Calculated properties

w-InN, Agᵢ, Ag chemical potential of -0.19 eV relative to its elemental reference
functional: r2SCAN with HSE06 band edges + a hydrogenic model with r2SCAN's band mass
remark: an unsure finite-size correction; a lower state may be missing; not checked against measurements
formation energy in the 0 charge state with the Fermi level at the valence band maximum: 3.25 eV

amorphous indium zinc oxide with an atomic In:Zn ratio of 1:3, In atom (bonded to 5 O; to 6 O without the defect; 2.66 Å from the defect) at an O vacancy (charge 0; the missing O was bonded to 3 In and 1 Zn; nearest metals In at 1.8 Å, In at 2.0 Å, Zn at 2.5 Å, In at 2.7 Å and In at 3.5 Å)
functional: r2SCAN
remark: such values missed their lab check, which had only other elements; a learned potential made the glass; it may ionize in a larger cell
C_Q (e²qQ/h) of ¹¹⁵In: 213 MHz
quadrupolar asymmetry: 0.75

beta-Si₃N₄, Si_N–Al_Si complex, nitrogen site having 3 silicon neighbours, mean distance 1.73 Å, excess of spin-up over spin-down worth 1 μB at charge +3 and 0 μB at charge +2, charge +3 relaxed to a metastable form
functional: r2SCAN
remark: it has rearranged away from the named sites; one charge is never the lowest (negative U); one charge would lose its carrier to a band; such values missed their lab check
energy of the effective phonon mode at charge +3, 1D configuration coordinate for the +3/+2 transition: 49 meV
E(q = +2, R_eq of q = +3) − E(q = +2, R_eq of q = +2): 0.87 eV
Huang–Rhys S of the final charge state +2 after a vertical transition at the geometry of charge state +3: 14
energy of the effective phonon mode at charge +2, 1D configuration coordinate for the +3/+2 transition: 55 meV
free-to-bound emission linewidth at 0 K (electron capture in charge state +3): 0.60 eV

atomic N adsorbed as a layer on the Si-terminated (101̄2) face of TaSi₂, N coverage of 4.9 atoms/nm²
functional: RPBE on rescaled rev-vdW-DF2 geometries
remark: the same calculation in rev-vdW-DF2 missed its lab check on pure metals
E_ads per N atom vs. gas-phase NH₃ − (3/2) H₂, negative when exothermic: 0.13 eV

TiO₂ (space group P4₂/mnm), rutile-type, pulled along [100] with all other stress components at zero
functional: r2SCAN
remark: past the first instability in r2SCAN
frequency of the softest non-translational phonon mode in a small supercell under 2.5% tensile strain (negative values denote imaginary modes): -1.25 THz
frequency of the softest non-translational phonon mode in a small supercell under 5% tensile strain (negative values denote imaginary modes): -2.65 THz
frequency of the softest non-translational phonon mode in a small supercell under 10% tensile strain (negative values denote imaginary modes): -4.76 THz
frequency of the softest non-translational phonon mode in a small supercell under 15% tensile strain (negative values denote imaginary modes): -6.34 THz
frequency of the softest non-translational phonon mode in a small supercell under 25% tensile strain (negative values denote imaginary modes): -8.06 THz

zinc-blende GaAs (space group F-43m), B on Ga's site next to a vacancy of Ga, charge -1, spin 1, about Cs symmetry, nucleus: As with 4 Ga at 2.45 to 2.48 Å, 6.87 Å from the atom with the most spin, mean of 2 alike
functional: r2SCAN on HSE06 geometries
arsenic-75 quadrupolar coupling constant C_Q: 13.0 MHz
net spin within the atom's Voronoi cell: 0.043 electrons

a-InGaZnO (In:Ga:Zn = 1:4:1), H atom (neighbours Ga at 1.71 Å (which has 3 O), In at 1.87 Å (5 O); nearest O at 2.66 and 2.68 Å) at an O vacancy holding one H (charge +1; as H on metal; the missing O was bonded to 1 In, 1 Ga and 1 Zn; nearest metals Ga at 1.9 Å, In at 2.1 Å, Zn at 2.2 Å, Ga at 3.5 Å and Zn at 3.6 Å)
functional: LAK on r2SCAN geometries
remark: such values missed their lab check, which had only other elements; a learned potential made the glass
nuclear quadrupole coupling constant C_Q of ²H: 0.078 MHz
quadrupolar asymmetry: 0.15

InGaZnO₄ in the amorphous phase, O vacancy holding one H (charge 0; as H on metal; the missing O was bonded to 3 In and 1 Zn; nearest metals Zn at 1.8 Å, In at 2.2 Å, In at 2.4 Å, In at 2.6 Å and Zn at 3.0 Å)
functional: HSE06
remark: not checked against measurements; a learned potential made the glass; a separate and much higher structure than the next lower charge's; it may ionize in a larger cell
energy relative to the average of the states with one more and one fewer electron (positive means this form is never stable): 2.47 eV

Si(100)-(2×1), with one H on each dimer atom, reaction Si-H* + SiH3Me → Si-SiH2Me* + H2 (ligand exchange on a hydrogen-ended surface), 1.18 nm² cell
functional: r2SCAN+rVV10
remark: not checked against measurements; a lower path may exist; a state may be no true minimum
transition-state energy relative to the adsorbed products: 2.44 eV

rutile GeO2 (P42/mnm) with Ta on 6.25% of the Ge sites (2.2×10²¹ cm⁻³), periodic array of neutral dopants, at the undoped r2SCAN lattice, no spin-orbit coupling
functional: r2SCAN
remark: not checked against measurements; one dopant per cell can't show mixed charge states; dopant states pin the Fermi level, so the carrier count is an estimate
number of free electrons donated by each dopant atom: 0.08

low-cristobalite SiO₂(101) carrying 4.9 single (Q³) SiOH groups per 100 Å², reaction Al-O-H* + LaCp3 → Al-O-La(C5H5)2* + CpH (next cycle's ligand exchange; following O-H* + AlMe3 → O-AlMe2* + CH4 and then O-AlMe2* + H2O → O-AlMe(OH)* + CH4 and then O-AlMe(OH)* + H2O → O-Al(OH)2* + CH4; the grafted Al is bonded to one O and one OH of the surface), 1.63 nm² supercell
functional: r2SCAN+rVV10
remark: the reference surface relaxed to a lower form; the starting fragment isn't quite the equation's
ΔE_ZPE for the forward barrier from the adsorbed state: -0.14 eV
ZPE correction to the TS energy (relative to separated reactants): -0.14 eV
zero-point energy correction to the adsorption energy before reaction: 0.00 eV
zero-point contribution to the reaction energy, with reactants and products each at infinite separation: -0.05 eV

a-InGaZnO (In:Ga:Zn = 2:3:1), Ga atom (bonded to 4 O; 3.56 Å from the defect) at an O vacancy holding two H (charge +2; as one H on metal and a hydroxyl; the missing O was bonded to 1 In and 2 Ga; nearest metals Ga at 1.9 Å, In at 1.9 Å, Ga at 3.1 Å, Ga at 3.2 Å and Ga at 3.6 Å)
functional: r2SCAN
remark: such values missed their lab check; a learned potential made the glass; includes a lasting rearrangement of the glass
⁷¹Ga C_Q: -17.6 MHz
quadrupolar asymmetry: 0.43